DFT results

Q: What does r2SCAN give for recoil-free γ-ray resonance absorption by osmium-189 in B2 AlOs?
A: The isomer shift against a source of ¹⁸⁹Ir (Os) is 0.30 mm/s and the quadrupole coupling (Os) is 0.00 mm/s.